| Formula | Symmetry | Functional | ΔE$_{f}$ [eV atom⁻¹] |
|---|---|---|---|
| Hg$_{2}$Ge$_{2}$AsP$_{3}$ | C2, #5 | hybrid DFT (HSE06) | -0.02 |
| FeB-type ZrGe | - | r2SCAN+rVV10 | -0.91 |
| Rb4SnO3 | Pbca | HSEsol | -1.30 |
| In$_{2}$PtSr | Cmcm, #63 | DFT (r2SCAN) | -0.80 |
| InPtLu | P$\bar{6}$2m, #189 | DFT (r2SCAN) | -1.09 |
| Ga$_{4}$SrO$_{7}$ | C2/c, #15 | DFT (r2SCAN) | -2.30 |
| CdLaO | P4/nmm, #129 | DFT (r2SCAN) | -2.18 |
| GaY$_{2}$Te | Cmcm, #63 | hybrid DFT (HSE06) | -1.18 |
| HgLa$_{3}$O | Pm$\bar{3}$m, #221 | r2SCAN+rVV10 | -1.52 |
| Ni$_{2}$ScSi$_{3}$ | I4/mmm, #139 | DFT (PBEsol) | -0.74 |
| ScCaSbTe | P6$_{3}$mc, #186 | r2SCAN+rVV10 | -1.43 |
| Y$_{3}$CBi | Cmmm, #65 | DFT (r2SCAN) | -0.71 |